## K3Na4Si3(BF4)F18 [Imm2]
r2SCAN + SOC results
magnitude of the valence-band spin splitting: 0.00 meV
spin splitting of the conduction band: 0.00 meV

## monoclinic vaterite (calcium carbonate) [C2/c, no. 15]
r2SCAN + SOC results
magnitude of the valence-band spin splitting: 0.00 meV
valence-band linear Rashba/Dresselhaus spin-splitting coefficient: 0.00 eV Å
spin splitting of the conduction band: 0.00 meV
CB spin-splitting coefficient α: 0.00 eV Å

## AlYBaTe4 [P21/m, no. 11]
r2SCAN + SOC results
magnitude of the valence-band spin splitting: 0.00 meV
valence-band linear Rashba/Dresselhaus spin-splitting coefficient: 0.00 eV Å
spin splitting of the conduction band: 0.00 meV
CB spin-splitting coefficient α: 0.00 eV Å

## TaBa2O3N [Immm, no. 71]
r2SCAN + SOC results
magnitude of the valence-band spin splitting: 0.00 meV
valence-band linear Rashba/Dresselhaus spin-splitting coefficient: 0.00 eV Å
spin splitting of the conduction band: 0.00 meV
CB spin-splitting coefficient α: 0.00 eV Å